Calculations on the gas-phase reaction Ge(NMe2)4 + H2O → Ge(NMe2)3(OH) + HNMe2 with ωB97M-V//PBE0-D3(BJ) (remark: not checked against measurements; the barrier from the reactants' complex may be much higher) yield a one-step barrier height in enthalpy at 298 K with respect to the free reactants of 69.3 kJ mol⁻¹, a single-step Gibbs energy of the transition state relative to separated reactants at 298 K and 1 bar of 115 kJ mol⁻¹, a single-step Gibbs energy of the transition state relative to separated reactants at 500 K and 1 bar of 145 kJ mol⁻¹ and a single-step Gibbs energy of the transition state relative to separated reactants at 700 K and 1 bar of 174 kJ mol⁻¹.

With r2SCAN-D4//ωB97X-D3(BJ), we obtain for the gas-phase addition MoO2(acac)2 + HCl → MoO(acac)2(OH)Cl (acac: acetylacetonate) (remark: not checked against measurements; part of the path wasn't followed, so the barrier may be higher) a ΔH‡ (298 K, singlet path, vs. separated reactants) of 48.2 kJ mol⁻¹.

With ωB97M(2)//PBE0-D3(BJ), we obtain for the gas-phase reaction SnBr4 + H2O → SnBr3(OH) + HBr (remark: not checked against measurements; the barrier from the reactants' complex may be much higher) a one-step barrier height in enthalpy at 298 K with respect to the free reactants of 79.2 kJ mol⁻¹.

With PBE0-D3(BJ), we obtain for the gas-phase reaction Cd(NEt2)2 → Cd(NHEt)(NEt2) + C2H4 (remark: not checked against measurements; a lower saddle may have been missed) a ΔH‡ (298 K), one step of 240.4 kJ mol⁻¹ and a molar entropy of activation for one step at 298 K and 1 bar of -1 J/(mol K).

With PW6B95-D3(BJ)//ωB97X-D3(BJ), we obtain for the reaction of SiHCl3 with HN(CH3)2 to form SiCl3N(CH3)2 and H2 in the gas phase (remark: the same calculation in ωB97M-V missed its lab check on activation energies) a ΔH‡ (298 K, singlet path, vs. separated reactants) of 120.7 kJ mol⁻¹.

With r2SCAN-D4//PBE0-D3(BJ), we obtain for the gas-phase reaction HfCp2Me2 + NH3 → HfCpMe2(NH2) + CpH (remark: not checked against measurements; the barrier from the reactants' complex may be much higher) a one-step barrier height in enthalpy at 298 K with respect to the free reactants of 120.4 kJ mol⁻¹.

With CCSD(T)//PBE0-D3(BJ), we obtain for the gas-phase reaction Be(NEtMe)2 → Be(NHMe)(NEtMe) + C2H4 (remark: not checked against measurements) a ΔH‡ (298 K), one step of 294.0 kJ mol⁻¹.

With PBE0-D3(BJ)//ωB97X-D3(BJ), we obtain for the gas-phase reaction MoOF4 + SiCl(OSiH3)3 → MoOClF3 + SiF(OSiH3)3 (second reactant: a molecular model of a chloride; surface modeled: silica) (remark: not checked against measurements) a ΔH‡ (298 K, singlet path, vs. separated reactants) of 59.1 kJ mol⁻¹.

With ωB97M-V//ωB97X-D3(BJ), we obtain for the gas-phase reaction CoCp(CO)2 + SiCl(OSiH3)3 → CoCl(CO)2 + Si(OSiH3)3(cyclo[CHCHCHCHCH]) (second reactant: a molecular model of a chloride; surface modeled: silica) (remark: not checked against measurements) an enthalpy of activation at 298 K (triplet pathway, from separated reactants) of 119.3 kJ mol⁻¹.

With ωB97M(2)//PBE0-D3(BJ), we obtain for the gas-phase reaction GaCl2(O2CH) → GaHCl2 + CO2 (remark: not checked against measurements) a ΔH‡ (298 K), one step of 165.7 kJ mol⁻¹.

Calculations on the gas-phase reaction SiH3Cl + H2O → SiH3(OH) + HCl with PBE0-D3(BJ) (remark: not checked against measurements; the barrier from the reactants' complex may be much higher) yield a one-step barrier height in enthalpy at 298 K with respect to the free reactants of 76.6 kJ mol⁻¹ and a S(TS) − ΣS(separated reactants) at 298 K and 1 bar, one step of -138 J/(mol K).

With r2SCAN-D4//ωB97X-D3(BJ), we obtain for the gas-phase ligand exchange Al(CH3CH(CH3)O)(CH3)2 + SiH3N(CH3)2 → Al(CH3CH(CH3)O)(N(CH3)2)(CH3) + SiH3CH3 (remark: not checked against measurements) a ΔH‡ (298 K, singlet path, vs. separated reactants) of 2.7 kJ mol⁻¹.

Calculations on the gas-phase reaction Si(CH3)3(NHSi(CH3)3) + Si(OH)2(OSiH3)2 → Si(CH3)3(OSi(OH)(OSiH3)2) + Si(CH3)3(NH2) (second reactant: a molecular model of a geminal silanol; surface modeled: silica) with PW6B95-D3(BJ)//ωB97X-D3(BJ) (remark: not checked against measurements) yield a ΔH‡ (298 K, singlet path, vs. separated reactants) of 50.9 kJ mol⁻¹.

Calculations on the gas-phase reaction Zn(NEtMe)2 → ZnH(NEtMe) + MeN=CHMe with r2SCAN-D4//PBE0-D3(BJ) (remark: not checked against measurements) yield a ΔH‡ (298 K), one step of 156.1 kJ mol⁻¹.

Calculations on the gas-phase reaction HfCl4 + Si(OH)2(OSiH3)2 → Hf(OSi(OH)(OSiH3)2)Cl3 + HCl (second reactant: a molecular model of a geminal silanol; surface modeled: silica) with PW6B95-D3(BJ)//ωB97X-D3(BJ) (remark: not checked against measurements; the saddle lies below the separated products; another of the model's groups binds in the highest saddle, which may lie too low) yield a ΔH‡ (298 K, singlet path, vs. separated reactants) of -27.8 kJ mol⁻¹.

With r2SCAN-D4//ωB97X-D3(BJ), we obtain for the gas-phase reaction MoH2Cp2 + SiH3OSiOSiH3 → MoH(SiH(OSiH3)2)Cp2 (second reactant: a molecular model of a twofold Si, which is a silylene; surface modeled: silica) (remark: not checked against measurements) a ΔH‡ (298 K, singlet path, vs. separated reactants) of -20.2 kJ mol⁻¹.

Calculations on the gas-phase reaction MoO2Br2 + Si(NH2)4 → MoO(NHSi(NH2)3)(OH)Br2 (second reactant: a molecular model of an amino group; surface modeled: silicon nitride) with PBE0-D3(BJ)//ωB97X-D3(BJ) (ωB97X-V for some structures) (remark: not checked against measurements; another of the model's groups binds in the highest saddle, which may lie too low) yield a ΔH‡ (298 K, singlet path, vs. separated reactants) of 44.4 kJ mol⁻¹.

With PBE0-D3(BJ)//ωB97X-D3(BJ), we obtain for the gas-phase silylation Ti(N(CH3)2)3Cp + Si2H6 → Ti(N(CH3)2)2(SiH3)Cp + SiH3N(CH3)2 (remark: not checked against measurements) a ΔH‡ (298 K, singlet path, vs. separated reactants) of 112.0 kJ mol⁻¹.

Calculations on the bimolecular gas-phase exchange MoBr4 + SiH2Cl2 → MoBr3Cl + SiH2BrCl with r2SCAN-D4//ωB97X-D3(BJ) (remark: not checked against measurements) yield an enthalpy of activation at 298 K (triplet pathway, from separated reactants) of 79.0 kJ mol⁻¹.

Calculations on the gas-phase reaction P(OtBu)3 + H2O → P(OH)(OtBu)2 + tBuOH with PBE0-D3(BJ) (remark: not checked against measurements; the barrier from the reactants' complex may be much higher) yield a one-step barrier height in enthalpy at 298 K with respect to the free reactants of 167.7 kJ mol⁻¹ and a S(TS) − ΣS(separated reactants) at 298 K and 1 bar, one step of -163 J/(mol K).

Calculations on the gas-phase reaction InH2(OiPr) → InH + iPrOH with r2SCAN-D4//PBE0-D3(BJ) (remark: not checked against measurements) yield a ΔH‡ (298 K), one step of 162.2 kJ mol⁻¹.

With r2SCAN-D4//ωB97X-D3(BJ), we obtain for SiH2I2 + SiCl2 → SiH2ISiCl2I (insertion, gas phase) (remark: the same calculation in ωB97M-V missed its lab check on activation energies) a ΔH‡ (298 K, singlet path, vs. separated reactants) of 9.7 kJ mol⁻¹.

Calculations on the gas-phase reaction AlMeCl2 + HF → AlMeFCl + HCl with ωB97M-V//PBE0-D3(BJ) (remark: not checked against measurements; the saddle lies below the separated products; the reactants first form a complex; the barrier from the reactants' complex may be much higher) yield a one-step barrier height in enthalpy at 298 K with respect to the free reactants of -38.3 kJ mol⁻¹, a single-step Gibbs energy of the transition state relative to separated reactants at 298 K and 1 bar of 3 kJ mol⁻¹, a single-step Gibbs energy of the transition state relative to separated reactants at 500 K and 1 bar of 31 kJ mol⁻¹ and a single-step Gibbs energy of the transition state relative to separated reactants at 700 K and 1 bar of 59 kJ mol⁻¹.

With r2SCAN-D4//ωB97X-D3(BJ) (ωB97X-V for some structures), we obtain for gas-phase protolytic ligand exchange between WCl6 and CH3CH(CH3)OH forming W(CH3CH(CH3)O)Cl5 and HCl (remark: the same calculation in ωB97M-V missed its lab check on activation energies) a ΔH‡ (298 K, singlet path, vs. separated reactants) of 53.8 kJ mol⁻¹.

With PW6B95-D3(BJ)//ωB97X-D3(BJ), we obtain for the gas-phase reaction MoCl5 + SiH(OSiH3)3 → MoHCl4 + SiCl(OSiH3)3 (second reactant: a molecular model of a hydride; surface modeled: silica) (remark: not checked against measurements) a ΔH‡(298 K) relative to separated reactants on the doublet surface of 18.2 kJ mol⁻¹.

Calculations on the gas-phase reaction W(OEt)5 → WH(OEt)4 + MeCHO with r2SCAN-D4//PBE0-D3(BJ) (remark: not checked against measurements; the saddle lies below the separated products) yield a ΔH‡ (298 K), one step of 150.0 kJ mol⁻¹.

With PBE0-D3(BJ)//ωB97X-D3(BJ), we obtain for the gas-phase oxidative addition Rh(C2H4)(acac) + H2O → RhH(C2H4)(acac)(OH) (acac: acetylacetonate) (remark: the same calculation in ωB97M-V missed its lab check on activation energies) a ΔH‡ (298 K, singlet path, vs. separated reactants) of 8.1 kJ mol⁻¹.

With CCSD(T)//PBE0-D3(BJ), we obtain for the gas-phase reaction Zr(iBu)(NMe2)3 → ZrH(NMe2)3 + Me2C=CH2 (remark: not checked against measurements) a ΔH‡ (298 K), one step of 121.4 kJ mol⁻¹.

Calculations on the gas-phase reaction AlH(CH3)Br → Al(CH3) + HBr with optB88-vdW//PBE0-D3(BJ) (remark: the same calculation in ωB97M-V missed its lab check on main-group barriers; the saddle lies below the separated products) yield an enthalpy of activation at 298 K for a single step of 236.9 kJ mol⁻¹.

With PBE0-D3(BJ)//ωB97M-V, we obtain for the gas-phase reaction Mo(NtBu)2(NMe2)2 + SiH4 → Mo(NtBu)2H(NMe2) + SiH3(NMe2) (remark: not checked against measurements; a lower saddle may have been missed) a one-step barrier height in enthalpy at 298 K with respect to the free reactants of 34.2 kJ mol⁻¹.

With PW6B95-D3(BJ)//ωB97X-D3(BJ), we obtain for the gas-phase abstraction Ru(EtCp)2 + H → Ru(cyclo[C(CHCH3)CHCHCHCH])(EtCp) + H2 (remark: the same calculation in ωB97M-V missed its lab check on activation energies) a ΔH‡(298 K) relative to separated reactants on the doublet surface of 11.4 kJ mol⁻¹.

Calculations on the reaction of Ga(CH3)3 with N2H4 to form Ga(NH2NH)(CH3)2 and CH4 in the gas phase with PW6B95-D3(BJ)//ωB97X-D3(BJ) (remark: the same calculation in ωB97M-V missed its lab check on activation energies) yield a ΔH‡ (298 K, singlet path, vs. separated reactants) of 64.4 kJ mol⁻¹.